When monoclinic CN2ORb4 (space group C2/m) is calculated with r²SCAN+rVV10, the calculated density is 3.31 g/cc, the ΔE vs. competing phases is 53 meV atom⁻¹ and the crystal binding energy relative to isolated atoms is 3.68 eV/atom.

When monoclinic AuCl2I (space group C2/m) is calculated with rev-vdW-DF2, the calculated density is 5.48 g/cc and the ΔE vs. competing phases is -30 meV atom⁻¹.

When BiSnTe (space group P-3m1) is calculated with r²SCAN+rVV10, the calculated density is 7.46 g/cc, the crystal binding energy relative to isolated atoms is 3.00 eV/atom and the DOS at EF is 0.08 per eV per atom.

When orthorhombic BiBrCl2 (space group Pnma) is calculated with r²SCAN+rVV10, the calculated density is 5.36 g/cc, the ΔE vs. competing phases is 18 meV atom⁻¹ and the crystal binding energy relative to isolated atoms is 2.73 eV/atom.

We ran r²SCAN on perovskite CaHfO3 and found that its calculated density is 6.97 g/cc, its ΔE vs. competing phases is -38 meV atom⁻¹ and its crystal binding energy relative to isolated atoms is 7.05 eV/atom.

When orthorhombic K2Na3O4Tl (space group Pmc2_1) is calculated with r²SCAN, the calculated density is 4.16 g/cc, the ΔE vs. competing phases is 7 meV atom⁻¹ and the crystal binding energy relative to isolated atoms is 3.15 eV/atom.

When monoclinic Se3Zr (space group P2_1/m) is calculated with r²SCAN+rVV10, the calculated density is 5.66 g/cc, the ΔE vs. competing phases is -62 meV atom⁻¹ and the crystal binding energy relative to isolated atoms is 4.76 eV/atom.

We ran r²SCAN on rhombohedral Ca3P4Y5 (space group R3m) and found that its calculated density is 3.22 g/cc and its crystal binding energy relative to isolated atoms is 4.55 eV/atom.

When tetragonal Fe2Mn (space group I4/mmm) is calculated with r²SCAN, the calculated density is 7.53 g/cc, the ΔE vs. competing phases is 101 meV atom⁻¹, the crystal binding energy relative to isolated atoms is 4.09 eV/atom and the DOS at EF is 0.58 per eV per atom.

We ran r²SCAN on tetragonal CdHg2 (space group I4/mmm) and found that its calculated density is 11.89 g/cc, its ΔE vs. competing phases is 10 meV atom⁻¹ and its DOS at EF is 0.28 per eV per atom.

When tetragonal InY2Zn2 (space group P4/mbm) is calculated with GGA-PBE, the calculated density is 6.11 g/cc, the ΔE vs. competing phases is 1 meV atom⁻¹, the crystal binding energy relative to isolated atoms is 3.03 eV/atom and the DOS at EF is 0.75 per eV per atom.

When LiSrH2Br (space group P4mm) is calculated with r²SCAN, the calculated density is 3.01 g/cc, the ΔE vs. competing phases is 77 meV atom⁻¹ and the crystal binding energy relative to isolated atoms is 2.95 eV/atom.

We ran r²SCAN on sulvanite-type Cu3NbS4 and found that its calculated density is 4.14 g/cc and its crystal binding energy relative to isolated atoms is 4.46 eV/atom.

We ran r²SCAN+rVV10 on trigonal PTe2Zr2 (space group P-3m1) and found that its calculated density is 6.09 g/cc, its ΔE vs. competing phases is 5 meV atom⁻¹, its crystal binding energy relative to isolated atoms is 5.39 eV/atom and its DOS at EF is 0.33 per eV per atom.

When BiITe (P3m1) is measured, the density is 6.91 g/cm³ (experimental density). We ran rev-vdW-DF2 on trigonal BiITe (space group P-3m1) and found that its calculated density is 6.70 g/cc and its ΔE vs. competing phases is -30 meV atom⁻¹.

When trigonal CaHO13P3Pb4 (space group P3) is calculated with r²SCAN, the calculated density is 6.36 g/cc and the crystal binding energy relative to isolated atoms is 5.04 eV/atom.